Computed values

1. YbCuSb in P63/mmc: r²SCAN (remark: doubtful) density of states within about 0.4 eV of the Fermi level 4.264 states/eV per atom
2. rhombohedral Cd4MgS5 in R3m: GGA-PBEsol hole mass (harmonic mean over directions) 0.362 m_e